orthorhombic AlGaLi2Ge2 in Ima2
functional: r²SCAN
remark: doubtful: it includes the strain energy of another functional's geometry
configurational energy (R3m ordering taken as zero): 0.076 meV atom⁻¹

InGaSb2 in Ima2
functional: WC
configurational energy (R3m ordering taken as zero): -2.885 meV atom⁻¹

tetragonal Al2PAs in P-4m2
functional: TPSS
remark: doubtful: it includes the strain energy of another functional's geometry
configurational energy (R3m ordering taken as zero): -1.506 meV atom⁻¹

orthorhombic Zn2SSe in Ima2
functional: PBEsol+D3(BJ)
configurational energy (R3m ordering taken as zero): -1.550 meV atom⁻¹